Computed values

MFM capacitor at 0 V (ferroelectric: tetragonal P4mm PbTiO$_{3}$ (001), both electrodes: Pt (001)), 17 cation planes thick, ending in TiO2, at -3% biaxial strain, fcc Pt strained to fit the film, abrupt single-domain model, planes counted from the interface that the polarization points away from
functional: r²SCAN+rVV10
remark: not checked against measurements
out-of-plane polar cation-anion offset in cation plane 7: 0.50 Å
out-of-plane polar cation-anion offset in cation plane 8: 0.74 Å
out-of-plane polar cation-anion offset in cation plane 9: 0.51 Å
out-of-plane polar cation-anion offset in cation plane 10: 0.73 Å
out-of-plane polar cation-anion offset in cation plane 11: 0.50 Å
out-of-plane polar cation-anion offset in cation plane 12: 0.73 Å